Compound	Space group	Theory	E_form [eV per atom]
HgAl2Te4	P-42m	DFT (r2SCAN)	-0.5